Calculated properties

According to a mean-field microkinetic model on r2SCAN+rVV10//rev-vdW-DF2 (worse than guessing on published processes), thermally activated ALD of Ir on the (211) face of iridium by dosing (buta-1,3-diene)(cyclopentadienyl)iridium and then CH3OH (doses: 10 Pa for 2 s then 100 Pa for 10 s, with 5 s purges) (remark: this model missed its lab check; every site acts as a step edge in the model; the precursor already loosens a ligand as it lands; the model has no sink for the precursor's carbon, so any that stays limits growth; no growth of Ir, with solid C favoured; that may be false, as this functional puts deposition too far uphill; not yet steady) has a net per-cycle Ir growth at 200 °C of 0.016 atoms/nm².